Hg3GeSe4 (C2, No. 5) was studied in optPBE-vdW (remark: doubtful: it relaxed to a cell whose proportions differ from the given one's by over 8%), where its lowest zone-center optical phonon frequency (negative if imaginary) equals 22.90 cm-1.

BeO (P42/mnm) was studied in PET-MAD-S 1.6 (machine-learned potential), where its lowest zone-center optical phonon frequency (negative if imaginary) equals 178.0 cm-1.